First-principles data

r²SCAN with HSE06 band edges + a hydrogenic model with r²SCAN's band mass run on alpha-Ge, point defect Cu_i, in the growth that favours it most, with chemical potentials relative to the elements of 0 eV for Cu (remark: an unsure finite-size correction; a lower state may be missing; not checked against measurements) finished: formation energy E_f of the defect with charge 0 for a Fermi level at the top of the valence band = 2.27 eV
r²SCAN with HSE06 band edges run on YAG (Y3Al5O12) (Ia-3d), point defect B_O, in the growth that favours it most, with chemical potentials relative to the elements of -0.37 eV for B and -5.5 eV for O (remark: not checked against measurements) finished: formation energy E_f of the defect with charge +2 for a Fermi level at the top of the valence band = -3.33 eV, formation energy E_f of the defect with charge 0 for a Fermi level at the top of the valence band = 5.44 eV, formation energy E_f of the defect with charge -1 for a Fermi level at the top of the valence band = 10.05 eV, formation energy E_f of the defect with charge -2 for a Fermi level at the top of the valence band = 15.62 eV
r²SCAN with HSE06 band edges run on cubic Y2O3 (Ia-3), point defect Se_O, in the growth that favours it most, with chemical potentials relative to the elements of -4.2 eV for Se and -6.46 eV for O (remark: an unsure finite-size correction; not checked against measurements) finished: formation energy E_f of the defect with charge +6 for a Fermi level at the top of the valence band = -4.26 eV, formation energy E_f of the defect with charge +5 for a Fermi level at the top of the valence band = -3.43 eV, formation energy E_f of the defect with charge +4 for a Fermi level at the top of the valence band = -3.12 eV, formation energy E_f of the defect with charge +3 for a Fermi level at the top of the valence band = -1.33 eV
r²SCAN with HSE06 band edges run on rutile GeO2 (P42/mnm), point defect P_O, with chemical potentials relative to the elements of 0 eV for P and 0 eV for O (remark: not checked against measurements) finished: formation energy E_f of the defect with charge +2 for a Fermi level at the top of the valence band = 2.99 eV, formation energy E_f of the defect with charge +1 for a Fermi level at the top of the valence band = 5.21 eV, formation energy E_f of the defect with charge 0 for a Fermi level at the top of the valence band = 7.70 eV, formation energy E_f of the defect with charge -1 for a Fermi level at the top of the valence band = 11.26 eV